First-principles data

MnTiSr2O6 (P4/mmm), -1% uniaxial strain parallel to [100] by LAK (remark: not the ground state) -> largest local spin magnetic moment μ_spin 2.696 μB
HfVO4 (Pmmn), at 8 GPa by DFT-PBE -> largest local spin magnetic moment μ_spin 1.275 μB
Pt2SSe3 (Cm) by optB88-vdW -> calculated band gap Eg 0.0 eV
Al2GaInS6 (R3) by MACE-MPA-0+D3(BJ) (machine-learned potential) -> min. optical phonon freq. at Γ (imag. as negative) 90.97 cm⁻¹
HfTi2CN2 (Immm), -2.4% isotropic strain within the (100) plane by PET-OMat-S (machine-learned potential) -> E(ε) − E(0) 20.14 meV per atom, mean in-plane stress σ∥ (positive = tensile) -13.11 GPa
SnZrBa2O6 (P4/mmm), +1% isotropic strain within the (001) plane by rSCAN -> me* 0.32 m_0
CuGa2O4 (Fd-3m), on the lattice of MnGa2O4 by DFT-PBE -> magnetic moment 0.0 μB per atom
Hf2P2S (P-3m1) by DFT-PBE -> min. optical phonon freq. at Γ (imag. as negative) 53.79 cm⁻¹